r2SCAN meta-GGA run on rhombohedral Hf2NZn (R-3m, No. 166), +2.4% (0001) biaxial strain, out-of-plane dimension fixed (remark: doubtful) finished: mean Fermi velocity = 5.023 10⁵ m/s
DFT (PBEsol) run on tetragonal Au2BaY (P4/mmm, No. 123) finished: mean Fermi velocity = 4.736 10⁵ m/s, shear modulus (Hill average) = 23.69 GPa, Young's modulus (Hill average) = 62.66 GPa, elastic constant C11 = 88.33 GPa, elastic constant C12 = 44.13 GPa, elastic constant C13 = 41.08 GPa
DFT (PBEsol) run on rhombohedral RhSr2Zn (R3m, No. 160) (remark: doubtful) finished: mean Fermi velocity = 4.078 10⁵ m/s
SOGGA run on Au2MgZn (P4/mmm), on the lattice of Au2AgZn (remark: doubtful) finished: mean Fermi velocity = 11.33 10⁵ m/s
HSE06 hybrid DFT run on rhombohedral AuCd (R-3m, No. 166) (remark: doubtful) finished: mean Fermi velocity = 14.15 10⁵ m/s
HSE06 hybrid DFT run on hexagonal SeZr (P6_3/mmc, No. 194) (remark: doubtful) finished: mean Fermi velocity = 5.357 10⁵ m/s
r2SCAN meta-GGA run on tetragonal Sc2VZn (P4/mmm, No. 123), lattice parameters set to Sc2NbZn values (remark: doubtful) finished: mean Fermi velocity = 2.512 10⁵ m/s
rev-vdW-DF2 run on tetragonal AuInNi2 (P4/mmm, No. 123), lattice parameters set to Pd2AuIn values (remark: doubtful) finished: mean Fermi velocity = 2.546 10⁵ m/s
r2SCAN+rVV10 run on L12 Pd3Ti, (111) biaxial strain, ε = +1.5% finished: mean Fermi velocity = 2.241 10⁵ m/s, energy relative to the unstrained cell = 7.779 meV/atom, mean in-plane stress, positive in tension = 5.659 GPa
PBEsol+SOC run on MgAl3 (Pm-3m) (remark: doubtful) finished: mean Fermi velocity = 12.78 10⁵ m/s
DFT-LDA run on orthorhombic AlCdInSc (Pmmm, No. 47) (remark: doubtful) finished: mean Fermi velocity = 7.217 10⁵ m/s
DFT (PBEsol) run on cubic CuRh2V (Fm-3m, No. 225), lattice parameters set to Rh2CuPb values finished: mean Fermi velocity = 2.134 10⁵ m/s
AM05 run on tetragonal AgCdPtZn (P4mm, No. 99) (remark: doubtful) finished: mean Fermi velocity = 8.322 10⁵ m/s
DFT (PBEsol) run on tetragonal LiMg2Ni (P4/mmm, No. 123), lattice parameters set to Mg2PdNi values (remark: doubtful) finished: mean Fermi velocity = 6.306 10⁵ m/s
HSE06 hybrid DFT run on orthorhombic ordered YIn0.5Ga0.5 (Amm2, No. 38) (remark: doubtful) finished: mean Fermi velocity = 3.284 10⁵ m/s
HSE06 hybrid DFT run on tetragonal zirconium trialuminide (P4/mmm, No. 123) (remark: doubtful) finished: mean Fermi velocity = 5.161 10⁵ m/s